We ran DFT-r2SCAN on Tc2Sr3O7 [I4/mmm, no. 139] and found that its enthalpy of formation is -2.5 eV per atom.
We ran DFT-r2SCAN on CuTlPO4 [C2/c, no. 15] and found that its enthalpy of formation is -1.7 eV per atom.
We ran DFT-r2SCAN on CsClF2 [Pnnm, no. 58] and found that its enthalpy of formation is -1.8 eV per atom.
We ran DFT-r2SCAN on Al5Cu3Sc2 [Cmc21, no. 36] and found that its enthalpy of formation is -0.4 eV per atom.